Computed values

formula  symmetry  case  method  ⟨d<sub>NN</sub>⟩ [angstrom]  z<sub>max</sub> − z<sub>min</sub> of the slab's atomic positions [angstrom]  shortest nearest-neighbor distance [angstrom]
In<sub>4</sub>AlP<sub>2</sub>As<sub>3</sub>  Cm  (010) face, film thickness 8.4 Å  HSE06 hybrid DFT  2.498  7.088  2.322
ordered AlAs<sub>0.4</sub>Sb<sub>0.6</sub>  Cm  (010) face, film thickness 4.2 Å  HSE06 hybrid DFT  2.486  3.045  2.389